First-principles data

PET-OMat-S+D3(BJ) (machine-learned potential) gives rhombohedral Zr3S2Se4 in R3 an E_f of -1.5 eV per atom.

TM predicts that trigonal Sn2SSe2Te in P3m1 (remark: doubtful: it includes the strain energy of another functional's geometry) has an E_f of -0.4 eV per atom.

SOGGA11 predicts that orthorhombic Pt5Ru in Cmmm has an E_f of 0.0 eV per atom.

optB88-vdW gives TiWS2Te2 in P3m1 an E_f of -0.7 eV per atom.